{"formula": "Al3GaGe4Se4", "sg": "C2/m, #12", "xc": "r2SCAN+D3(BJ)", "conduction-band effective mass [m0]": 0.24}
{"formula": "Ag2Sn", "sg": "Cmcm", "xc": "DFT (r2SCAN)", "ΔHf [eV per atom]": 0.1}
{"formula": "cubic perovskite O3SiSr", "case": "-1.5% biaxial strain in the (001) plane, other dimensions held", "xc": "hybrid DFT (HSE06)", "conduction-band effective mass [m0]": 0.35}
{"formula": "AlGa4In2Sb7", "sg": "R3m, #160", "xc": "DFT (r2SCAN)", "lattice parameter a [Å]": 4.430, "unit-cell parameter c [Å]": 76.00, "density ρ [g/cm^3]": 5.353, "mean nearest-neighbour distance [Å]": 2.681}
{"formula": "ordered Sr0.75Ca0.25O", "sg": "Cmmm, #65", "xc": "DFT-PBEsol", "remark": "doubtful", "conduction-band effective mass [m0]": 0.52}
{"formula": "Ga2SSeTe", "sg": "Cc, #9", "case": "+1.5% shear strain between [010] and [001]", "xc": "hybrid DFT (HSE06)", "calculated min. direct gap [eV]": 2.852, "directionally averaged hole effective mass (harmonic mean) [m0]": 0.573, "median photon energy hν for optical transitions [eV]": 5.995}
{"formula": "B6NP5", "sg": "Pmm2, #25", "xc": "GFN1-xTB (tight binding)", "calculated VBM–CBM gap [eV]": 1.7}
{"formula": "CaCl6Si", "sg": "R-3, #148", "xc": "hybrid DFT (HSE06)", "density ρ [g/cm^3]": 2.405, "mean nearest-neighbour distance [Å]": 2.286, "lattice parameter a [Å]": 6.271, "unit-cell parameter c [Å]": 17.08, "Cl-site bond distance averaged over the first neighbor shell [Å]": 2.213}